First-principles data

[scalar-relativistic ωB97M-V] an isolated pair of neutral Ca and I atoms, lowest electronic state found, relative to the separate atoms (remark: not checked against measurements): interatomic potential energy U(r) at r = 1.2 Å = 90.16 eV, interatomic potential energy U(r) at r = 1.3 Å = 62.91 eV, interatomic potential energy U(r) at r = 1.4 Å = 44.64 eV, interatomic potential energy U(r) at r = 1.5 Å = 31.50 eV, interatomic potential energy U(r) at r = 1.6 Å = 22.08 eV, interatomic potential energy U(r) at r = 1.8 Å = 10.00 eV
[RPBE on r2SCAN+rVV10 geometries] shorted FeCAP made of (001)-oriented Pca21 Hf0.5Zr0.5O2 and (111)-oriented, titanium-terminated TiN electrodes, 8 cation planes thick, ordered alloy, rock-salt TiN strained to fit the film, abrupt single-domain model, polarization counted from cubic fluorite, with 1/6 O removed for each outermost cation at its top interface, polarized away from the top interface (remark: the same calculation in HSE06 missed its lab check; the film became distorted at an interface): φ_Bn at the interface where P points from the electrode into the film = 0.71 eV, n-type Schottky barrier with polarisation pointing towards the interface = 0.44 eV, p-type SBH (polarization away from the interface) = 3.41 eV, E_F − E_V at the interface that the polarisation points towards = 3.68 eV